DFT results

[GFN1-xTB (tight binding)] ordered In₀.₅Al₀.₅P₀.₅As₀.₅ (space group P3m1, no. 156), under biaxial strain of +0.5% in the (0001) plane: lowest ω_opt(Γ) (< 0 if imaginary) = 19.82 1/cm
[PET-MAD-S 1.6+D3(BJ) (machine-learned potential)] GaAl₂As₃ (space group P3m1, no. 156), +2.4% biaxial strain parallel to (0001), zero out-of-plane strain: lowest ω_opt(Γ) (< 0 if imaginary) = 63.79 1/cm
[HSEsol] In₂SbAsSe₃Te₃, two-dimensional crystal: calculated direct band gap = 1.246 eV
[PET-MAD-S 1.6 (machine-learned potential)] diniobium carbide (space group P3̄m1, no. 164): formation enthalpy = -0.61 eV atom⁻¹; vs observed: Nb2C (phase not stated): formation enthalpy -45.4 kcal/mol, or -0.656 eV/atom (298 K)
[PET-OMAD-S+D3(BJ) (machine-learned potential)] K₃BiO₃ (space group P2₁3, no. 198), under biaxial strain of -1.5% in the (111) plane: mean atomic volume = 18.8 Å^3/atom
[PET-OMat-S (machine-learned potential)] Heusler TaRu2Al (space group Fm-3m), at 5 GPa: mean atomic volume = 14.5 Å^3/atom
[DFT (PBEsol)] rutile TiO2 (space group P42/mnm), -1.2% biaxial strain in the (001) plane (remark: doubtful): static relative permittivity = 275.6; vs observed: unstrained TiO2 (rutile, P42/mnm): static permittivity 173 (single crystal, along the principal crystal axis)
[DFT (PBEsol)] GaAl₂Sb₂As (space group P3m1, no. 156): Voigt–Reuss–Hill shear modulus = 29.31 GPa, VRH Young's modulus = 74.93 GPa, c11 = 97.42 GPa, c12 = 37.93 GPa, c13 = 30.75 GPa, c33 = 112.9 GPa